Computed values

At the r2SCAN+D3(BJ) level, a sheet of RhTeBr in P3m1 (1 layer) shows a cleaving energy of 0.33 J m-2. According to BEEF-vdW, SnLiBr3(11-20) surface in R3c (slab thickness = 14.4 Å) has an ionization energy of 6.60 eV.